At the PBE+D3 level, hexagonal Ga2AlP3 (No. 186) (remark: doubtful: it includes the strain energy of another functional's geometry) shows a total energy minus that of the P3m1 configuration in which 33% of pairs are unlike of 0.084 meV per atom.